Simulation summary

Q: What does a learned potential, harmonic, on a structure that the potential relaxed and DFT didn't give for InGaTeS2 (space group Cmc21, No. 36)?
A: The frequency of the softest zone-centre optic mode with a machine-learning interatomic potential (negative when imaginary) is 33 cm⁻¹, the highest zone-centre mode wavenumber from an ML force field neglecting LO/TO splitting is 386 cm⁻¹, the lowest phonon frequency at cell-doubling wavevectors from a machine-learning potential (negative if imaginary) is 18 cm⁻¹, the most negative phonon frequency (MLIP, 0 if no imaginary modes) is 0 cm⁻¹, the upper limit of the phonon spectrum predicted by an ML potential is 416 cm⁻¹ and the MLIP-predicted mean phonon wavenumber is 177 cm⁻¹.

Q: What does DFT-r2SCAN give for Sr3Rh2O7 (space group I4/mmm, No. 139)?
A: The modulus of rigidity (G) is 69 GPa and the E-modulus is 180 GPa.

Q: What does r2SCAN+U give for the β-nickel pyrophosphate(110) surface?
A: The valence band maximum below the vacuum level is 7.57 eV.

Task: estimate the DFT-r2SCAN result for MgSn2O5 (space group Cmcm, No. 63).
Answer: crystal density 5.46 g/cc, signed distance to the hull of all other phases (positive above) 57 meV per atom and E_coh per atom 4.90 eV/atom

Task: estimate the diffusion Monte Carlo on cohesion (with LDA's fixed nodes) result for Na4P2S6 (sodium hexathiohypodiphosphate) (space group C2/m, No. 12).
Answer: DMC atomization energy per atom 3.41 eV/atom

Q: What does DFT-HSE06 give for YAuS2 (space group R-3m, No. 166)?
A: The cell volume per atom is 26.9 Å³ per atom.

Task: estimate the AFQMC on cohesion (with the RPA's size correction) result for CdGaSbS (space group R3m, No. 160).
Answer: cohesive energy from auxiliary-field quantum Monte Carlo 2.983 eV/atom and correlation share of E_coh 47 %

Q: What does DFT-HSE06 give for BiScSe3 (space group P21/m, No. 11)?
A: The theoretical direct band gap is 1.83 eV and the theoretical band gap with SOC is 0.75 eV.

Q: What does DFT-HSE06 give for Ba(OCN)I (space group Pnma, No. 62)?
A: The theoretical direct band gap is 5.66 eV.

Task: estimate the DFT-r2SCAN result for HgCd2Te3 (space group Cc, No. 9).
Answer: net spin moment 0.00 μB per atom

Task: estimate the the RPA on formation and cohesion (on r2SCAN's orbitals) result for KAlH4 (potassium alanate) (space group Pnma, No. 62).
Answer: RPA energy of formation ΔEf -0.30 eV/atom
Experiment gives it a formation enthalpy of -183.7 kJ/mol, or -0.3173 eV/atom (single crystal, 298 K).

Task: estimate the DFT-r2SCAN result for sodalite-type tetracalcium trialuminate.
Answer: bulk modulus B0 101 GPa